DFT results

At the PW91 level, triclinic ZrHf$_3$O$_8$ (space group P$\bar{1}$, triclinic) (remark: doubtful: it includes the strain energy of another functional's geometry) shows a formation energy of -3.59 eV per atom.
According to rev-vdW-DF2, hexagonal BiMoI (space group P$\bar{6}$m2, hexagonal) has a formation energy of 0.28 eV per atom.
At the DFT-PBEsol level, trigonal CSiO$_4$ (space group P$\bar{3}$m1, trigonal) shows a formation energy of -1.49 eV per atom.
According to DFT-PBEsol, Nb2MoN3 (space group P-3m1) (remark: doubtful: it includes the strain energy of another functional's geometry) has a formation energy of -1.08 eV per atom.